| compound | case | method | remark | result |
|---|---|---|---|---|
| In-Zn-O in the amorphous phase (In:Zn at. ratio 1:3) | Zn atom (bonded to 4 O; 3.37 Å from the defect) at an O vacancy with one H 4.1 Å away (charge -1; as H on metal; the missing O was bonded to 1 In and 3 Zn; the metals nearest to the vacant site are In at 1.4 Å, Zn at 1.8 Å, Zn at 2.1 Å, Zn at 2.7 Å and Zn at 3.3 Å) | HSE06 on r2SCAN geometries | such values missed their lab check; a learned potential made the glass; it may ionize in a larger cell; metals trap two of the electrons, and in HSE06 such forms are almost never as stable as charge +1 | C_Q(⁶⁷Zn) 19.5 MHz |
| P21/c monoclinic phase of ZrO₂ with La dopants on 12.5% of cation sites and Mo co-dopants on 6.25% | stress-free, one quasi-random Zr26La4Mo2O64 cell | HSE06 | not checked against measurements; the monoclinic phase is strongly distorted | tr(ε_∞)/3 4.54 |